Computed values

Sb₄S₂Te₃Se (space group #6) was studied in r²SCAN+D3(BJ), where its average distance between Te and its 3 nearest neighbours equals 2.962 Å and its average distance between Se and its 3 nearest neighbours equals 2.788 Å.
Within r²SCAN+rVV10, Sn₄S₂TeSe (space group #6) is found to have an average distance between Te and its 3 nearest neighbours of 2.940 Å and an average distance between Se and its 3 nearest neighbours of 2.763 Å.
Within rVV10, SnHf₂STe₅ (space group #8) is found to have an average distance between Te and its 3 nearest neighbours of 2.983 Å.
PtSnS₂TeSe (space group #12) was studied in r²SCAN+D3(BJ), where its average distance between Te and its 3 nearest neighbours equals 2.719 Å and its average distance between Se and its 3 nearest neighbours equals 2.586 Å.